DFT results

[r2SCAN+SOC] ZrAl3-type InPd3 in I4/mmm, r2SCAN structure: ρ₀λ product along a (constant mean free path approximation) = 29.3 ×10⁻¹⁶ Ω m², resistivity–mean free path product for transport along c, constant-λ approximation = 35.2 ×10⁻¹⁶ Ω m², resistivity scaling figure of merit ρλ (constant-λ approximation, from orientation-averaged σ) = 31.0 ×10⁻¹⁶ Ω m²
[RPBE] asymmetric Σ17 61.9° (1 -5 5)/(-7 -1 1) GB in fluorite-type CoSi2 with interstitial C, site ranked 14 of 107 from the most stable by a learned potential, 0.99 solute atoms per nm² (remark: not checked against measurements): E(segregated) − E(most stable site in bulk CoSi2) = -0.31 eV
[HSE06] wurtzite AlN with Yb on 33.3% of the cation sites, stress-free, one quasi-random Al32Yb16N48 cell (remark: the same calculation in r2SCAN+rVV10 missed its lab check): in-plane optical dielectric constant (perpendicular to c) = 4.80, high-frequency dielectric constant parallel to the c axis = 4.96
[B2GP-PLYP-D3(BJ)//ωB97X-D3(BJ)] gaseous GaMe2(CH2tBu), name: dimethyl(neopentyl)gallium (remark: not checked against measurements; the ion is at best metastable): adiabatic electron affinity (EA_a) = -0.10 eV, vertical detachment energy of the anion = 0.73 eV
[r²SCAN] a-InGaZnO (In:Ga:Zn = 5:1:6), In atom (bonded to 6 O at 2.08 to 2.61 Å), defect-free, quenched sample 1 (remark: such values missed their lab check, which had only other elements; a learned potential made the glass): ¹¹⁵In quadrupolar coupling constant C_Q = 313 MHz, electric field gradient asymmetry parameter = 0.44
[LAK on r2SCAN geometries] amorphous InZnO_x (In/Zn = 1/2), Zn atom (bonded to 4 O; 3.34 Å from the defect) at an O vacancy holding one H (charge +1; as H on metal; the missing O was bonded to 1 In and 2 Zn; nearest metals Zn at 1.9 Å, In at 2.0 Å, Zn at 2.0 Å, In at 3.2 Å and Zn at 3.3 Å) (remark: such values missed their lab check; a learned potential made the glass): C_Q (e²qQ/h) of ⁶⁷Zn = 26.1 MHz
[r2SCAN+rVV10] a free-standing (001) film of 6 cation layers cut from polar orthorhombic (Pca21) Hf0.5Zr0.5O2, polar axis c, Hf and Zr in alternate planes, at +3% biaxial strain, bare, faces named by its polarization as cut (remark: this method missed its lab check; the film left that phase as it relaxed, and what it became depends on the search): deviation of the cation interplanar spacing d_1,2 from its bulk value (planes indexed from the surface with positive polarization charge) = -12.0 %, deviation of the cation interplanar spacing d_2,3 from its bulk value (planes indexed from the surface with positive polarization charge) = 11.8 %, deviation of the cation interplanar spacing d_3,4 from its bulk value (planes indexed from the surface with positive polarization charge) = -10.2 %, deviation of the cation interplanar spacing d_4,5 from its bulk value (planes indexed from the surface with positive polarization charge) = 11.9 %, deviation of the cation interplanar spacing d_5,6 from its bulk value (planes indexed from the surface with positive polarization charge) = -12.0 %
[ωB97X-D3(BJ)] gaseous Y(OMe)2⁺, singlet, cation of: dimethoxoyttrium: zero-point energy correction = 2.277 eV
[scalar-relativistic r2SCAN] an isolated pair of neutral K and La atoms, lowest electronic state found, the interaction energy over the bare nuclei's repulsion (remark: not checked against measurements; r2SCAN's free La atom has a configuration that isn't the lowest in CCSD(T)): screening function at an interatomic distance of 1.6 Å = 0.00224, screening function at an interatomic distance of 1.8 Å = 0.00132, screening function at an interatomic distance of 2 Å = 0.000748, screening function at an interatomic distance of 2.2 Å = 0.000397, screening function at an interatomic distance of 2.4 Å = 0.000195, screening function at an interatomic distance of 2.6 Å = 7.82e-05
[HSE06+D3(BJ)//r2SCAN+rVV10] a single Mo adatom on bare GaN(10-10), unreacted with the surface (remark: the same calculation in r2SCAN+rVV10 missed its lab check): Eb = E_slab + E_atom − E_slab+atom = 2.58 eV
[ωB97M-V//r2SCAN+rVV10] TiO2 in its bulk form in I41/amd, etch reaction TiO2(s) + 4 HCOOH(g) → Ti(HCOO)4(g) + 2 H2O(g) (remark: only r2SCAN+rVV10 has a lab check's verdict): overall reaction energy, normalized per atom removed = 0.97 eV
[PBEsol on HSE06 geometries] Al2O3-on-SiO2 dielectric stack on the (001) surface of silicon, model's 11 Si atoms bonded to four O in the amorphous SiO2 on the channel's lower face in a stack (remark: atoms' shifts narrowly missed their lab check; one small model of the interface; the frozen core made Si's shifts 12% too large in test molecules; includes this model's interface dipole): mean initial-state ΔBE(Si 2p) relative to the Si interior average = 1.47 eV, lower end of the range of initial-state Si 2p binding energy shifts from the average line inside the Si = 0.76 eV, highest initial-state silicon 2p binding energy minus the corresponding mean inside the Si = 2.17 eV
[r2SCAN+rVV10] β-Si3N4(0001) with surface densities of 6.0 NH2/nm² and 6.0 NH/nm², etch step (*N)2(*NH)SiF + H2O(g) + H2O(g) → (*N)2SiF(OH)···*NH2 + H2O(g) (H2O adding across the Si-N back bond (to *NH), with a second H2O as the proton's relay), 1.50 nm² cell: silicon-oxygen distance in the transition-state geometry, for the bond that forms = 2.54 Å, oxygen-hydrogen distance in the transition-state geometry, for the bond that forms = 1.06 Å, nitrogen-hydrogen distance in the transition-state geometry, for the bond that forms = 1.03 Å, r‡(O-H), shorter of two cleaved bonds = 1.44 Å, O-H distance at the transition state, a bond that the reaction breaks, longer of two = 2.34 Å, lower bound on the magnitude of the transition-state imaginary frequency = 130 1/cm
[r²SCAN] WSi2 in I4/mmm, C substituting for Si at the (110) stacking fault, with a shift of 1/4[1-11]: Bader charge of C at the site nearest the fault plane = -1.48 e, shortest interatomic distance from C at the site adjacent to the fault plane (closest site) = 2.074 Å, carbon Bader net charge away from the fault (bulk-like site) = -1.34 e, shortest bond length of C in the bulk-like region away from the fault = 2.07 Å, ΔV_rel at a site remote from the fault plane = -3.5 Å3
[CCSD(T)//ωB97X-D3(BJ)] gas-phase dissociative ionization e⁻ + iPr-fmd → (CH3)2CHNCNCH(CH3)2 + H⁺ + 2 e⁻, parent molecule: the neutral radical of the N,N'-diisopropylformamidinato ligand (remark: not checked against measurements): reaction threshold energy from thermochemistry at 0 K = 15.04 eV
[unimolecular rate theory on r2SCAN-D4//PBE0-D3(BJ)] gaseous CH2F2, 10 Pa in 100 Pa of N2 (remark: the same calculation in ωB97M-V missed its lab check on main-group rates): log10(k_tot/s⁻¹) for one-step unimolecular decomposition at 100 °C = -33.9, log10(k_tot/s⁻¹) for one-step unimolecular decomposition at 200 °C = -24.1, log10(k_tot/s⁻¹) for one-step unimolecular decomposition at 300 °C = -17.7, log10(k_tot/s⁻¹) for one-step unimolecular decomposition at 400 °C = -13.2
[LAK on r2SCAN geometries] low-density amorphous InGaZnO4 (5.24 g/cm³), Ga atom (with a share of the trapped electrons; neighbours O at 1.90, 1.91 and 2.06 Å; nearest metal Zn at 2.42 Å; 3.3 Å from the defect) at interstitial H (charge -1; as a hydroxyl; nearest metals Ga at 2.5 Å, Ga at 2.7 Å, In at 2.7 Å, Ga at 3.3 Å and Zn at 3.3 Å) (remark: such values missed their lab check; a learned potential made the glass; metals trap two of the electrons, and in HSE06 such forms are almost never as stable as charge +1; includes a lasting rearrangement of the glass): ⁷¹Ga QCC (C_Q) = -35.7 MHz, electric field gradient asymmetry parameter = 0.51
[RPBE//rev-vdW-DF2] the reaction Al(C2H5)F2* → AlF2* + C2H5* on Al/Rh-terminated RhAl(110) (remark: this method puts whole depositions too far uphill): ΔE of reaction with adsorbates at infinite separation = 0.21 eV
[HSE06-D3(BJ)//r2SCAN+rVV10] clean Y2O3(111), bixbyite (D5_3) structure, reaction Y* + Hacac(g) → Y(acac)* + H* (on O) at a top Y atom (originally bonded to 5 O), 1.94 nm² cell (remark: not checked against measurements; a state may be metastable): energy of reaction for ligand uptake = -3.21 eV
[transition-state theory with Eckart tunneling on PBE0-D3(BJ)//ωB97X-D3(BJ)] metathesis reaction MoOF4 + SiH2Cl2 → MoOClF3 + SiH2ClF in the gas phase (remark: not checked against measurements): log10 k_HPL at 100 °C (k in cm³/molecule/s) = -22.5, log10 k_HPL at 200 °C (k in cm³/molecule/s) = -20.8, log10 k_HPL at 300 °C (k in cm³/molecule/s) = -19.6, log10 k_HPL at 400 °C (k in cm³/molecule/s) = -18.8
[transition-state theory on r2SCAN+rVV10] clean C54-TiSi2(001), reaction SiMe2(NMe2)2 → C6H17N2Si* + H* (by C-H scission; SiMe2(NMe2)2 = bis(dimethylamino)dimethylsilane), 1.57 nm² cell, gas at 10 Pa (remark: this method missed its lab check on sticking probabilities; other bonds change too; the slab has a lower form): log10(k_rev/s⁻¹) at 250 °C = 9.5
[LDA on r2SCAN geometries] InAs in F-43m, (110) APB with an in-plane rigid-body translation, after sliding sideways from the ideal structure (remark: not checked against measurements): planar fault energy = 520 mJ/m²
[r2SCAN+rVV10] anatase TiO2 with 1 Be for Ti and 1 interstitial Be in 8 formula units, lowest arrangement found, stress-free (remark: this method missed its lab check; the rutile cell is partly reconstructed; these methods wrongly put other TiO2 phases below rutile): energy difference ΔE relative to the rutile structure = 156.3 meV per formula unit
[HSE06 ΔSCF on r2SCAN geometries] a-InGaZnO (In:Ga:Zn = 1:1:4), O atom (of a hydroxyl; neighbours Zn at 2.06 Å (which has 5 O), In at 2.12 Å (6 O); H at 0.971 Å; 0.97 Å from the defect) at interstitial H (charge -1; as a hydroxyl; nearest metals In at 2.4 Å, Zn at 2.5 Å, In at 2.6 Å, Zn at 2.6 Å and Ga at 3.5 Å) (remark: a learned potential made the glass; it may ionize in a larger cell; metals trap two of the electrons, and in HSE06 such forms are almost never as stable as charge +1; without the cell's charged background, about 0.2 eV higher per unit of positive charge): O 1s core-level binding energy shift relative to the O average in the defect-free film = 0.18 eV